Compound, Case, Theory, Remark, Result
reduced-density amorphous InGaZnO4 (ρ = 5.24 g cm⁻³), "O atom (bonded to 2 Ga and 1 Zn; 3.46 Å from the defect) at interstitial H (charge +1; as a hydroxyl; nearest metals Ga at 2.4 Å, Ga at 2.5 Å, Ga at 2.5 Å, Ga at 2.6 Å and Zn at 2.8 Å)", LAK on r2SCAN geometries, such values missed their lab check; a learned potential made the glass, electric quadrupole coupling constant C_Q of the O-17 nucleus 5.22 MHz
amorphous In-Ga-O with In:Ga = 2:1, "O atom (neighbours Ga at 1.87 Å (which has 4 O), Ga at 1.88 Å (4 O), In at 2.15 Å (5 O); 1.97 Å from the defect) at an O vacancy (charge 0; the missing O was bonded to 3 In and 1 Ga; nearest metals In at 1.7 Å, In at 2.0 Å, Ga at 2.2 Å, In at 2.7 Å and Ga at 3.3 Å)", r2SCAN meta-GGA, such values missed their lab check; a learned potential made the glass; includes a lasting rearrangement of the glass, electric quadrupole coupling constant C_Q of the O-17 nucleus 5.31 MHz; ηQ 0.27
amorphous In-Ga-O with In:Ga = 1:5, "O atom (bonded to 3 Ga at 1.85 to 1.94 Å), non-defective cell, melt-quench realization 2", r2SCAN with semicore states, such values missed their lab check; a learned potential made the glass, electric quadrupole coupling constant C_Q of the O-17 nucleus 6.72 MHz
amorphous Ga-Zn-O with Ga:Zn = 1:1, "O atom (bonded to 2 Ga and 1 Zn; 3.91 Å from the defect) at interstitial H (charge -1; as H on metal; nearest metals Ga at 1.6 Å, Ga at 2.2 Å, Ga at 3.0 Å, Zn at 3.1 Å and Zn at 3.3 Å)", HSE06 on r2SCAN geometries, such values missed their lab check; a learned potential made the glass; usually not the lowest form at this charge, electric quadrupole coupling constant C_Q of the O-17 nucleus 4.98 MHz